{"formula": "AlMnS7Sm3(11-20) surface", "sg": "P63", "case": "outermost layer Sm, subsurface SmS2, from the bulk band edges", "xc": "HSE", "remark": "4f levels left out", "electron affinity [eV]": 1.76}
{"formula": "RbS2Y", "sg": "R-3m", "case": "substitutional Mg impurity at the Y site", "xc": "r2SCAN+rVV10 with HSE06 band edges", "number of unpaired spins in charge state +1": 0.00, "number of unpaired spins in charge state 0": 1, "number of unpaired spins in charge state -1": 0.00}